| Compound | Space group | Functional | Remark | Result |
|---|---|---|---|---|
| cubic Nb3Zn3N(110) surface | No. 227 | DFT (r2SCAN) | - | surface energy 2.28 J/m2 |
| α-NaAlH4(101) surface | - | DFT (r2SCAN) | - | surface energy 0.24 J/m2 |
| Zn2VO4 | Imma | r2SCAN+U | - | bulk modulus 182 GPa |
| hexagonal Mg7Ga | No. 187 | DFT (r2SCAN) | - | bulk modulus 43 GPa |
| orthorhombic TiNiH3 | No. 63 | DFT (r2SCAN) | - | shear modulus 71 GPa; Young's modulus 187 GPa |
| cubic AgAl5S8 | No. 216 | G0W0@r2SCAN, before the exciton | - | theoretical band gap by G0W0, before the exciton 2.87 eV |
| tetragonal Mg2VO4 | No. 141 | r2SCAN+U | the magnetic order is undecided | net magnetic moment 0.14 μB/atom |
| monoclinic Na2CoGaO4 | No. 4 | hybrid DFT (HSE06) | - | largest atomic moment 2.88 μB; magnetisation 0.00 T; lead of parallel spins over the best other order -83 meV per magnetic atom |
| VCr3 | Fm-3m | DFT (r2SCAN) | - | shear modulus 86 GPa; Young's modulus 206 GPa |
| orthorhombic MoRhP(111) surface | No. 62 | DFT (r2SCAN) | - | surface energy 2.24 J/m2 |
| Cu2Mg(PO4)2 | P1 | r2SCAN+U | - | net magnetic moment 0.00 μB/atom |
| LiSrN | P42/mmc | hybrid DFT (HSE06) | - | theoretical least direct gap 1.74 eV; theoretical band gap with spin-orbit coupling 1.14 eV |